Relaxed structures from a DFT study of Mg on Ge's site in GeSi3 (P-4m2)

They can include metastable forms and reference structures, such as a clean host or a free molecule. Learned potentials proposed many of the starting structures, and made any amorphous part.

A periodic cell (Ge11MgSi36), relaxed in HSE06 with forces of up to 0.12 eV/Å left:
48
Lattice="-3.8855 -7.7711 -5.4926 3.8855 -7.7711 5.4926 -7.7711 3.8855 5.4926" pbc="T T T"
Si -1.913 -9.738 -2.681
Si -5.85 -5.809 -2.701
Si -1.905 -5.783 -2.678
Si -1.936 -11.697 -1.385
Si -5.828 -7.771 -1.39
Si -1.923 -7.76 -1.393
Si -5.856 -3.868 -1.372
Si -1.945 -3.841 -1.365
Ge -3.87 -7.752 -0.011
Mg -11.64 -3.881 0.014
Ge -7.815 -3.874 0.026
Ge -3.898 -3.88 0.02
Si -3.869 -9.701 1.364
Si -0.01 -9.745 1.37
Si -7.79 -5.836 1.403
Si -3.892 -5.829 1.405
Si -0.016 -5.802 1.373
Si -7.787 -1.92 1.402
Si -3.878 -1.935 1.4
Si 0.02 -13.501 1.574
Si 0.012 -2.036 1.57
Si -5.819 -9.684 2.678
Si -1.943 -9.724 2.735
Si -5.843 -5.829 2.744
Si -1.944 -5.826 2.742
Si -5.833 -1.933 2.736
Si -1.967 -1.966 2.795
Si -5.714 -11.658 3.913
Si 1.889 -7.782 3.927
Si -5.835 -7.783 4.075
Si -1.932 -7.78 4.072
Si -5.834 -3.882 4.078
Si -1.963 -3.91 4.115
Si -5.833 0.011 4.079
Ge 0.044 -7.79 5.45
Ge -7.771 -7.827 5.491
Ge -3.88 -7.78 5.46
Ge -7.764 -3.883 5.496
Ge -3.906 -3.901 5.497
Ge -0.003 -3.891 5.489
Ge -3.893 0.006 5.485
Ge -7.768 0.056 5.494
Si -3.895 -5.853 6.866
Si 0.034 -5.85 6.855
Si -3.899 -1.942 6.864
Si -5.848 -5.865 8.181
Si -1.921 -5.862 8.169
Si -5.853 -1.921 8.184

A periodic cell (Ge11MgSi36, charge -1, net moment 1 μB), relaxed in HSE06:
48
Lattice="-3.8855 -7.7711 -5.4926 3.8855 -7.7711 5.4926 -7.7711 3.8855 5.4926" pbc="T T T"
Si -1.917 -9.741 -2.7
Si -5.854 -5.806 -2.707
Si -1.947 -11.705 -1.406
Si -5.829 -7.769 -1.39
Si -1.922 -7.762 -1.408
Si -5.818 -3.866 -1.368
Si -1.921 -3.838 -1.384
Ge -0.013 -11.719 -0.015
Ge -3.864 -7.754 -0.018
Ge -7.761 -3.87 -0.01
Ge -3.863 -3.876 0.009
Si -0.011 -9.754 1.362
Si -3.872 -9.698 1.36
Si -7.78 -5.82 1.391
Si -3.888 -5.826 1.397
Si -0.013 -5.8 1.364
Si -7.777 -1.931 1.392
Si -3.882 -1.927 1.391
Si 0.01 -13.514 1.564
Si 0.003 -2.015 1.553
Si -5.792 -9.722 2.701
Si -1.944 -9.723 2.732
Si 1.909 -9.724 2.699
Si -5.84 -5.834 2.743
Si -1.946 -5.827 2.74
Si 1.902 -5.842 2.706
Si -5.83 -1.928 2.739
Si -1.967 -1.964 2.789
Si -9.676 -1.899 2.793
Si -5.741 -11.653 4.003
Si 1.875 -7.789 3.996
Si -5.842 -7.796 4.069
Si -1.966 -7.781 4.078
Si -5.831 -3.883 4.078
Si -1.971 -3.907 4.115
Si -5.815 0.025 4.074
Ge -0.008 -7.787 5.431
Ge -3.907 -7.77 5.475
Ge -7.767 -3.886 5.491
Ge -3.906 -3.902 5.509
Ge -0.004 -3.894 5.486
Ge -3.887 -0.004 5.502
Ge -7.756 0.06 5.487
Si 0.017 -5.862 6.852
Si -3.889 -5.848 6.895
Si -3.891 -1.95 6.895
Si -1.901 -5.82 8.196
Mg -3.878 -3.879 10.96

A periodic cell (Ge11MgSi36, charge -2), relaxed in HSE06:
48
Lattice="-3.8855 -7.7711 -5.4926 3.8855 -7.7711 5.4926 -7.7711 3.8855 5.4926" pbc="T T T"
Si -1.949 -9.754 -2.713
Si -5.82 -5.794 -2.722
Si -1.939 -5.766 -2.705
Si -1.93 -11.693 -1.398
Si -5.821 -7.771 -1.417
Si -1.923 -7.759 -1.433
Si -5.827 -3.874 -1.366
Si -1.903 -3.847 -1.376
Ge -0.018 -11.679 0.025
Ge -7.763 -7.773 -0.003
Ge -3.86 -7.755 -0.028
Ge -0.009 -7.769 -0.004
Mg -11.645 -3.879 0.012
Ge -7.771 -3.866 -0.002
Ge -3.86 -3.876 0.005
Ge 0.016 -3.862 0.032
Si -3.875 -9.693 1.362
Si -0.013 -9.729 1.352
Si -7.792 -5.822 1.396
Si -3.886 -5.828 1.396
Si -0.01 -5.819 1.358
Si -7.794 -1.931 1.405
Si -3.872 -1.931 1.395
Si 0.018 -13.528 1.493
Si 0.004 -2.005 1.487
Si -5.796 -9.718 2.71
Si -1.944 -9.721 2.736
Si 1.9 -9.724 2.711
Si -5.842 -5.836 2.743
Si -1.942 -5.835 2.744
Si 1.902 -5.844 2.718
Si -5.828 -1.927 2.738
Si -1.938 -1.98 2.775
Si -5.752 -11.652 4.004
Si 1.898 -7.793 3.997
Si -5.859 -7.789 4.082
Si -1.964 -7.784 4.087
Si -5.835 -3.882 4.08
Si -1.975 -3.905 4.114
Si -5.826 0.02 4.084
Ge 0.009 -7.787 5.435
Ge -3.911 -7.77 5.482
Ge -3.907 -3.906 5.516
Ge -0.001 -3.896 5.489
Si 0.027 -5.863 6.861
Si -3.895 -5.849 6.905
Si -3.893 -1.945 6.894
Si -1.898 -5.822 8.203

A periodic cell (Ge11MgSi36, charge +2, net moment 2 μB), relaxed in HSE06:
48
Lattice="-3.8855 -7.7711 -5.4926 3.8855 -7.7711 5.4926 -7.7711 3.8855 5.4926" pbc="T T T"
Si -5.866 -5.825 -2.71
Si -1.958 -11.686 -1.378
Si -5.825 -7.772 -1.377
Si -1.944 -7.768 -1.384
Si -5.828 -3.863 -1.374
Si -1.96 -3.86 -1.378
Ge -3.879 -7.756 -0.002
Ge -7.761 -3.885 0.04
Ge -3.888 -3.886 0.015
Si -3.872 -9.704 1.378
Si -0.012 -9.723 1.403
Si -7.771 -5.846 1.406
Si -3.89 -5.829 1.403
Si -0.013 -5.82 1.402
Si -7.765 -1.917 1.399
Si -3.891 -1.947 1.401
Si 0.001 -13.417 1.587
Si -0.004 -2.134 1.587
Si -5.823 -9.68 2.696
Si -1.949 -9.722 2.74
Si -5.831 -5.827 2.74
Si -1.949 -5.819 2.737
Si -5.83 -1.942 2.737
Si -9.679 -5.836 2.785
Si -9.668 -1.933 2.778
Si -1.985 -1.948 2.782
Si -5.641 -11.655 3.936
Si 1.763 -7.777 3.929
Si -5.81 -7.771 4.072
Si -1.948 -7.772 4.069
Si -5.825 -3.886 4.075
Si -1.955 -3.909 4.112
Si -5.804 -0.003 4.075
Ge -7.761 -7.798 5.442
Ge -7.758 0.029 5.432
Ge -3.879 -7.775 5.47
Ge -0.018 -7.78 5.496
Ge -7.757 -3.883 5.469
Ge -3.899 -3.891 5.483
Ge -0.014 -3.879 5.491
Ge -3.886 0.001 5.493
Si -3.881 -5.838 6.861
Si 0.013 -5.824 6.874
Si -3.884 -1.951 6.867
Si -5.819 -5.879 8.18
Si -1.94 -5.862 8.189
Si -5.827 -1.901 8.185
Mg -3.883 -3.891 10.972

A periodic cell (Ge11MgSi36), relaxed in HSE06:
48
Lattice="-3.8855 -7.7711 -5.4926 3.8855 -7.7711 5.4926 -7.7711 3.8855 5.4926" pbc="T T T"
Si -5.872 -5.826 -2.704
Si -1.96 -11.73 -1.411
Si -5.831 -7.78 -1.374
Si -1.924 -7.776 -1.397
Si -5.811 -3.869 -1.369
Si -1.935 -3.842 -1.391
Ge -3.865 -7.764 -0.018
Ge -7.753 -3.889 -0.017
Ge -3.864 -3.889 0.006
Si -0.008 -9.78 1.369
Si -3.874 -9.713 1.357
Si -7.772 -5.834 1.389
Si -3.892 -5.837 1.396
Si -0.015 -5.8 1.369
Si -7.768 -1.941 1.381
Si -3.888 -1.937 1.387
Si 0.003 -13.512 1.609
Si 0.006 -2.046 1.596
Si -5.793 -9.739 2.691
Si -1.945 -9.738 2.719
Si -5.84 -5.847 2.741
Si -1.949 -5.834 2.729
Si -5.832 -1.941 2.733
Si -9.668 -5.861 2.795
Si -1.981 -1.962 2.787
Si -9.658 -1.923 2.788
Si -5.731 -11.667 4.005
Si 1.858 -7.802 3.991
Si -5.832 -7.815 4.06
Si -1.967 -7.792 4.068
Si -5.825 -3.895 4.073
Si -1.963 -3.923 4.111
Si -5.804 0.015 4.066
Ge -7.781 -7.878 5.445
Ge -0.018 -7.801 5.423
Ge -7.755 0.077 5.449
Ge -3.903 -7.783 5.463
Ge -7.759 -3.898 5.479
Ge -3.901 -3.911 5.495
Ge -0.005 -3.905 5.48
Ge -3.89 -0.018 5.504
Si 0.013 -5.875 6.844
Si -3.88 -5.86 6.883
Si -3.889 -1.969 6.89
Si -5.85 -5.853 8.173
Si -1.899 -5.831 8.186
Si -5.867 -1.969 8.182
Mg -3.884 -3.89 10.924

A periodic cell (Ge11MgSi36, charge +1, net moment 3 μB), relaxed in HSE06:
48
Lattice="-3.8855 -7.7711 -5.4926 3.8855 -7.7711 5.4926 -7.7711 3.8855 5.4926" pbc="T T T"
Si -5.855 -5.832 -2.717
Si -1.947 -11.691 -1.388
Si -5.822 -7.785 -1.398
Si -1.938 -7.78 -1.402
Si -5.83 -3.882 -1.388
Si -1.949 -3.878 -1.384
Ge -3.875 -7.77 -0.01
Ge -7.763 -3.895 0.036
Ge -3.886 -3.898 0.01
Mg 0.006 -0.016 0.011
Si -3.87 -9.715 1.37
Si -0.011 -9.728 1.382
Si -7.772 -5.857 1.399
Si -3.887 -5.843 1.395
Si -0.012 -5.84 1.383
Si -3.886 -1.961 1.396
Si -7.77 -1.935 1.397
Si 0.005 -13.449 1.54
Si 0 -2.125 1.539
Si -5.821 -9.692 2.697
Si -1.945 -9.732 2.738
Si -5.829 -5.84 2.739
Si -1.945 -5.837 2.737
Si -5.828 -1.955 2.736
Si -9.688 -5.854 2.777
Si -1.973 -1.969 2.776
Si -9.68 -1.937 2.776
Si -5.652 -11.667 3.934
Si 1.779 -7.79 3.929
Si -5.82 -7.783 4.073
Si -1.949 -7.787 4.066
Si -5.829 -3.899 4.073
Si -1.957 -3.917 4.101
Si -5.813 -0.016 4.074
Ge -7.767 -7.786 5.463
Ge -3.883 -7.789 5.473
Ge -0.013 -7.793 5.494
Ge -7.764 -3.896 5.476
Ge -3.899 -3.907 5.485
Ge -0.01 -3.894 5.487
Ge -7.761 -0.01 5.457
Ge -3.883 -0.011 5.483
Si -3.885 -5.851 6.862
Si 0.016 -5.838 6.867
Si -3.884 -1.96 6.861
Si -5.828 -5.887 8.187
Si -1.937 -5.873 8.192
Si -5.831 -1.918 8.188

A periodic cell (Ge11MgSi36, charge +1, net moment 1 μB), relaxed in HSE06 with forces of up to 0.13 eV/Å left:
48
Lattice="-3.8855 -7.7711 -5.4926 3.8855 -7.7711 5.4926 -7.7711 3.8855 5.4926" pbc="T T T"
Si -1.896 -9.746 -2.679
Si -5.867 -5.828 -2.699
Si -1.949 -11.722 -1.387
Si -5.828 -7.785 -1.379
Si -1.927 -7.775 -1.384
Si -5.859 -3.874 -1.368
Si -1.959 -3.845 -1.366
Ge -3.872 -7.769 -0.013
Ge -7.817 -3.887 0.021
Ge -3.903 -3.894 0.017
Si -0.01 -9.773 1.374
Si -3.872 -9.719 1.364
Si -7.785 -5.848 1.4
Si -3.893 -5.844 1.402
Si -0.015 -5.804 1.375
Si -7.781 -1.925 1.393
Si -3.881 -1.94 1.391
Si 0.017 -13.487 1.63
Si 0.015 -2.075 1.617
Si -5.82 -9.702 2.669
Si -1.946 -9.744 2.723
Si -5.841 -5.84 2.735
Si -1.944 -5.829 2.728
Si -5.833 -1.944 2.724
Si -1.98 -1.969 2.789
Si -9.656 -1.917 2.815
Si -5.709 -11.676 3.908
Si 1.895 -7.798 3.928
Si -5.82 -7.798 4.063
Si -1.925 -7.791 4.057
Si -5.825 -3.892 4.068
Si -1.966 -3.926 4.116
Si -5.817 0 4.069
Ge -3.868 -7.792 5.443
Ge 0.043 -7.798 5.432
Ge -7.764 -7.877 5.452
Ge -7.754 -3.897 5.476
Ge -3.906 -3.91 5.493
Ge -0.009 -3.901 5.48
Ge -3.893 -0.01 5.489
Ge -7.763 0.077 5.454
Si 0.03 -5.861 6.848
Si -3.895 -5.869 6.86
Si -3.903 -1.958 6.869
Si -5.847 -5.881 8.166
Si -1.923 -5.876 8.154
Si -5.857 -1.934 8.174
Mg -3.873 -3.887 10.971

A periodic cell (Ge11MgSi36), relaxed in DD-RSH-CAM:
48
Lattice="-3.8855 -7.7711 -5.4926 3.8855 -7.7711 5.4926 -7.7711 3.8855 5.4926" pbc="T T T"
Si -1.916 -9.737 -2.683
Si -5.85 -5.809 -2.702
Si -1.907 -5.782 -2.68
Si -1.935 -11.695 -1.388
Si -5.827 -7.771 -1.396
Si -1.92 -7.759 -1.401
Si -5.86 -3.869 -1.375
Si -1.943 -3.842 -1.366
Ge 0.002 -11.716 0.001
Ge -3.867 -7.751 -0.013
Mg -11.642 -3.881 0.013
Ge -7.822 -3.873 0.025
Ge -3.898 -3.88 0.02
Si -3.87 -9.699 1.369
Si -0.009 -9.745 1.375
Si -7.791 -5.835 1.408
Si -3.892 -5.829 1.411
Si -0.014 -5.802 1.378
Si -7.789 -1.92 1.407
Si -3.878 -1.935 1.405
Si 0.018 -13.51 1.574
Si 0.01 -2.028 1.569
Si -5.818 -9.686 2.679
Si -1.943 -9.726 2.735
Si -5.844 -5.83 2.744
Si -1.943 -5.826 2.742
Si -5.834 -1.932 2.735
Si -1.966 -1.966 2.793
Si -5.726 -11.657 3.914
Si 1.892 -7.783 3.922
Si -5.836 -7.784 4.07
Si -1.93 -7.781 4.066
Si -5.833 -3.882 4.071
Si -1.964 -3.909 4.111
Si -5.832 0.011 4.074
Ge 0.049 -7.792 5.448
Ge -3.879 -7.78 5.458
Ge -7.763 -3.883 5.496
Ge -3.907 -3.902 5.498
Ge -0.004 -3.891 5.491
Ge -3.891 0.005 5.484
Ge -7.765 0.059 5.496
Si -3.893 -5.855 6.872
Si 0.033 -5.852 6.86
Si -3.898 -1.942 6.87
Si -5.845 -5.869 8.182
Si -1.92 -5.86 8.171
Si -5.851 -1.919 8.186

A periodic cell (Ge11MgSi36, charge -1, net moment 1 μB), relaxed in DD-RSH-CAM:
48
Lattice="-3.8855 -7.7711 -5.4926 3.8855 -7.7711 5.4926 -7.7711 3.8855 5.4926" pbc="T T T"
Si -1.923 -9.744 -2.701
Si -5.855 -5.799 -2.708
Si -1.912 -5.774 -2.696
Si -1.948 -11.707 -1.409
Si -5.824 -7.768 -1.399
Si -1.916 -7.759 -1.42
Si -5.824 -3.864 -1.362
Si -1.915 -3.833 -1.379
Ge -0.02 -11.725 -0.01
Ge -7.767 -7.774 0.007
Ge -3.856 -7.751 -0.026
Ge -7.77 -3.865 -0.005
Ge -3.86 -3.875 0.009
Si -0.012 -9.756 1.357
Si -3.873 -9.693 1.364
Si -7.785 -5.82 1.396
Si -3.89 -5.826 1.4
Si -0.013 -5.8 1.36
Si -7.786 -1.926 1.401
Si -3.88 -1.927 1.397
Si 0.003 -2.012 1.55
Si 0.008 -13.518 1.564
Si -5.794 -9.717 2.702
Si -1.942 -9.726 2.73
Si 1.905 -9.731 2.695
Si -5.842 -5.834 2.743
Si -1.943 -5.829 2.736
Si 1.898 -5.845 2.706
Si -5.831 -1.927 2.736
Si -1.963 -1.969 2.789
Si -5.747 -11.652 4
Si 1.893 -7.796 3.993
Si -5.852 -7.793 4.071
Si -1.961 -7.782 4.075
Si -5.829 -3.881 4.075
Si -1.975 -3.912 4.115
Si -5.812 0.025 4.072
Ge 0.004 -7.793 5.424
Mg -7.76 -11.648 5.484
Ge -3.908 -7.773 5.469
Ge -7.767 -3.887 5.489
Ge -3.907 -3.905 5.516
Ge -0.004 -3.891 5.487
Ge -7.749 0.063 5.491
Si -3.891 -5.856 6.901
Si 0.019 -5.865 6.85
Si -3.894 -1.948 6.901
Si -1.899 -5.821 8.193

A periodic cell (Ge11MgSi36, charge -2), relaxed in DD-RSH-CAM:
48
Lattice="-3.8855 -7.7711 -5.4926 3.8855 -7.7711 5.4926 -7.7711 3.8855 5.4926" pbc="T T T"
Si -1.948 -9.757 -2.711
Si -5.828 -5.794 -2.721
Si -1.941 -5.759 -2.698
Si -1.933 -11.699 -1.402
Si -5.815 -7.771 -1.421
Si -1.921 -7.758 -1.443
Si -5.833 -3.877 -1.364
Si -1.898 -3.842 -1.37
Ge -0.023 -11.687 0.026
Ge -7.757 -7.771 -0.003
Ge -3.854 -7.752 -0.029
Ge -0.009 -7.771 -0.01
Mg -11.641 -3.873 0.013
Ge -7.779 -3.86 0.003
Ge -3.86 -3.87 0.006
Ge 0.024 -3.853 0.036
Si -0.016 -9.732 1.349
Si -3.873 -9.691 1.366
Si -7.794 -5.82 1.398
Si -3.887 -5.824 1.398
Si -0.012 -5.819 1.354
Si -7.799 -1.926 1.413
Si -3.868 -1.927 1.398
Si 0.014 -13.53 1.504
Si 0.005 -1.996 1.493
Si -5.795 -9.712 2.71
Si -1.941 -9.727 2.738
Si 1.895 -9.732 2.709
Si -5.843 -5.835 2.743
Si -1.941 -5.836 2.742
Si 1.897 -5.846 2.716
Si -5.827 -1.926 2.735
Si -1.938 -1.983 2.779
Si -5.753 -11.652 3.995
Si 1.911 -7.798 3.989
Si -5.864 -7.786 4.082
Si -1.961 -7.786 4.081
Si -5.832 -3.881 4.075
Si -1.98 -3.91 4.114
Si -5.821 0.018 4.08
Ge 0.017 -7.791 5.425
Ge -3.91 -7.773 5.478
Ge -3.911 -3.909 5.524
Ge -0.004 -3.894 5.49
Si -3.899 -5.856 6.91
Si 0.026 -5.867 6.857
Si -3.896 -1.941 6.901
Si -1.898 -5.827 8.2

A periodic cell (Ge11MgSi36, charge +2, net moment 2 μB), relaxed in DD-RSH-CAM:
48
Lattice="-3.8855 -7.7711 -5.4926 3.8855 -7.7711 5.4926 -7.7711 3.8855 5.4926" pbc="T T T"
Si -5.866 -5.825 -2.711
Si -1.958 -11.686 -1.383
Si -5.824 -7.773 -1.383
Si -1.941 -7.768 -1.391
Si -5.831 -3.863 -1.377
Si -1.959 -3.859 -1.384
Ge -3.877 -7.756 -0.004
Ge -7.768 -3.885 0.04
Ge -3.888 -3.887 0.014
Si -3.873 -9.702 1.385
Si -0.012 -9.726 1.407
Si -7.772 -5.846 1.412
Si -3.89 -5.829 1.409
Si -0.012 -5.816 1.404
Si -7.765 -1.916 1.404
Si -3.891 -1.946 1.405
Si 0 -13.425 1.589
Si -0.004 -2.126 1.587
Si -5.824 -9.682 2.698
Si -1.948 -9.724 2.74
Si -5.832 -5.828 2.74
Si -1.947 -5.818 2.736
Si -5.83 -1.942 2.736
Si -9.681 -5.836 2.784
Si -9.669 -1.933 2.778
Si -1.985 -1.948 2.779
Si -5.656 -11.654 3.939
Si 1.779 -7.777 3.93
Si -5.811 -7.772 4.068
Si -1.945 -7.772 4.064
Si -5.826 -3.886 4.069
Si -1.956 -3.909 4.106
Si -5.804 -0.002 4.069
Ge -7.762 -7.802 5.443
Ge -7.758 0.033 5.432
Ge -3.878 -7.775 5.468
Ge -0.01 -7.78 5.492
Ge -7.757 -3.883 5.471
Ge -3.9 -3.891 5.483
Ge -0.015 -3.878 5.491
Ge -3.886 0 5.493
Si -3.881 -5.839 6.867
Si 0.012 -5.825 6.878
Si -3.885 -1.952 6.874
Si -5.819 -5.878 8.181
Si -1.94 -5.859 8.191
Si -5.828 -1.901 8.187
Mg -3.883 -3.891 10.978

A periodic cell (Ge11MgSi36), relaxed in DD-RSH-CAM:
48
Lattice="-3.8855 -7.7711 -5.4926 3.8855 -7.7711 5.4926 -7.7711 3.8855 5.4926" pbc="T T T"
Si -5.872 -5.825 -2.705
Si -1.961 -11.73 -1.417
Si -5.831 -7.78 -1.38
Si -1.921 -7.775 -1.405
Si -5.813 -3.869 -1.372
Si -1.933 -3.842 -1.395
Ge -3.862 -7.764 -0.02
Ge -7.758 -3.888 -0.017
Ge -3.864 -3.889 0.005
Si -0.007 -9.782 1.372
Si -3.874 -9.711 1.363
Si -7.774 -5.834 1.394
Si -3.892 -5.838 1.402
Si -0.015 -5.799 1.371
Si -7.77 -1.94 1.387
Si -3.887 -1.937 1.392
Si 0.002 -13.516 1.609
Si 0.005 -2.041 1.595
Si -5.794 -9.74 2.693
Si -1.944 -9.738 2.719
Si 1.903 -5.856 2.692
Si -5.841 -5.847 2.74
Si -1.948 -5.834 2.728
Si -5.832 -1.941 2.732
Si -9.671 -5.861 2.794
Si -1.98 -1.962 2.786
Si -9.66 -1.921 2.787
Si -5.741 -11.667 4.005
Si 1.87 -7.805 3.99
Si -5.835 -7.814 4.055
Si -1.965 -7.792 4.063
Si -5.825 -3.894 4.067
Si -1.964 -3.923 4.106
Si -5.803 0.015 4.06
Ge -7.782 -7.88 5.445
Ge -0.011 -7.801 5.42
Ge -7.753 0.079 5.45
Ge -3.903 -7.783 5.461
Ge -7.758 -3.899 5.48
Ge -3.901 -3.912 5.497
Ge -0.005 -3.904 5.48
Ge -3.889 -0.019 5.505
Si 0.013 -5.875 6.849
Si -3.879 -5.862 6.89
Si -3.891 -1.97 6.898
Si -5.851 -5.854 8.172
Si -1.899 -5.83 8.187
Mg -3.884 -3.89 10.934

A periodic cell (Ge11MgSi36, charge +1, net moment 3 μB), relaxed in DD-RSH-CAM:
48
Lattice="-3.8855 -7.7711 -5.4926 3.8855 -7.7711 5.4926 -7.7711 3.8855 5.4926" pbc="T T T"
Si -5.854 -5.832 -2.719
Si -1.947 -11.691 -1.392
Si -5.821 -7.786 -1.405
Si -1.936 -7.78 -1.409
Si -5.834 -3.883 -1.391
Si -1.948 -3.877 -1.389
Ge -3.874 -7.77 -0.011
Ge -7.769 -3.894 0.037
Ge -3.887 -3.899 0.009
Mg 0.007 -0.015 0.012
Si -3.871 -9.714 1.376
Si -0.011 -9.73 1.386
Si -7.773 -5.858 1.404
Si -3.887 -5.843 1.401
Si -0.011 -5.837 1.386
Si -3.886 -1.96 1.399
Si -7.771 -1.933 1.403
Si 0.005 -13.46 1.541
Si -0.001 -2.114 1.539
Si -5.822 -9.694 2.698
Si -1.944 -9.733 2.739
Si -5.83 -5.841 2.738
Si -1.943 -5.837 2.736
Si -5.827 -1.955 2.735
Si -9.69 -5.854 2.776
Si -1.972 -1.969 2.773
Si -9.681 -1.936 2.776
Si -5.664 -11.666 3.935
Si 1.794 -7.79 3.928
Si -5.821 -7.783 4.069
Si -1.946 -7.787 4.061
Si -5.829 -3.899 4.067
Si -1.959 -3.917 4.096
Si -5.813 -0.016 4.068
Ge -7.767 -7.791 5.465
Ge -3.881 -7.788 5.472
Ge -0.005 -7.794 5.491
Ge -7.763 -3.896 5.477
Ge -3.9 -3.908 5.486
Ge -0.011 -3.893 5.487
Ge -7.76 -0.005 5.457
Ge -3.881 -0.012 5.483
Si -3.886 -5.852 6.869
Si 0.015 -5.839 6.871
Si -3.885 -1.96 6.867
Si -5.828 -5.886 8.188
Si -1.937 -5.871 8.194
Si -5.831 -1.919 8.189

A periodic cell (Ge11MgSi36, charge +1, net moment 1 μB), relaxed in DD-RSH-CAM:
48
Lattice="-3.8855 -7.7711 -5.4926 3.8855 -7.7711 5.4926 -7.7711 3.8855 5.4926" pbc="T T T"
Si -1.9 -9.744 -2.681
Si -5.867 -5.828 -2.7
Si -1.947 -11.717 -1.39
Si -5.828 -7.784 -1.381
Si -1.924 -7.774 -1.389
Si -5.862 -3.875 -1.369
Si -1.958 -3.848 -1.368
Ge -3.87 -7.767 -0.014
Ge -7.823 -3.887 0.018
Ge -3.904 -3.893 0.017
Si -0.009 -9.772 1.378
Si -3.871 -9.716 1.367
Si -7.787 -5.847 1.404
Si -3.893 -5.844 1.407
Si -0.014 -5.804 1.38
Si -7.781 -1.926 1.397
Si -3.881 -1.942 1.398
Si 0.015 -13.497 1.625
Si 0.01 -2.065 1.613
Si -5.819 -9.703 2.67
Si -1.945 -9.746 2.723
Si -5.842 -5.84 2.735
Si -1.943 -5.83 2.729
Si -5.833 -1.942 2.725
Si -1.979 -1.969 2.792
Si -9.658 -1.918 2.811
Si -5.726 -11.674 3.912
Si 1.891 -7.798 3.919
Si -5.819 -7.798 4.058
Si -1.922 -7.792 4.052
Si -5.824 -3.892 4.064
Si -1.964 -3.925 4.113
Si -5.818 0.002 4.066
Ge -3.866 -7.793 5.441
Ge 0.046 -7.799 5.436
Ge -7.761 -7.877 5.454
Ge -7.752 -3.896 5.477
Ge -3.906 -3.911 5.493
Ge -0.007 -3.901 5.482
Ge -3.893 -0.009 5.488
Ge -7.762 0.076 5.456
Mg -7.763 3.878 5.484
Si -3.892 -5.871 6.862
Si 0.03 -5.861 6.853
Si -3.9 -1.957 6.871
Si -5.843 -5.886 8.164
Si -1.922 -5.873 8.155
Si -5.853 -1.93 8.175
